First-principles data

compound  symmetry  case  theory  result
Pb2Cd2Se2TeS  Pc  2 + 2 superlattice  PET-OMAD-S (machine-learned potential)  mean atomic volume 26 Å³/atom
Ag3Au3In2  P-6m2  -  PET-OMAD-S (machine-learned potential)  heat of formation -0.1 eV per atom